Task: estimate the LAK on r2SCAN geometries result for an O atom (bonded to 2 In and 1 Ga; to 3 In and 1 Ga without the defect; 3.92 Å from the defect) at interstitial H (charge -1; as a hydroxyl; nearest metals Ga at 2.4 Å, Ga at 2.4 Å, Zn at 2.5 Å, In at 3.1 Å and In at 3.2 Å) in amorphous InGaZnO4 cooled from the melt at 3 K/ps (remark: such values missed their lab check; a learned potential made the glass; metals trap two of the electrons, and in HSE06 such forms are almost never as stable as charge +1; includes a lasting rearrangement of the glass; the sign means little, as η is near 1).
Answer: ¹⁷O quadrupole coupling C_Q (eQV_zz/h) -4.09 MHz

Q: What does LAK on r2SCAN geometries give for an O atom (bonded to 4 In; 3.99 Å from the defect) at interstitial H (charge +1; as a hydroxyl; nearest metals In at 2.6 Å, In at 2.7 Å, In at 2.9 Å, In at 3.0 Å and In at 3.2 Å) in a-InZnO (In:Zn = 5:1) (remark: such values missed their lab check; a learned potential made the glass)?
A: The ¹⁷O quadrupole coupling C_Q (eQV_zz/h) is 2.34 MHz.